DFT results

compound; symmetry; theory; E_mix (ref. Y2ZnSe4 and Y2MgSe4, both Fd-3m) [meV atom⁻¹]
Y4MgZnSe8; F-43m; DFT-PBEsol; 1.995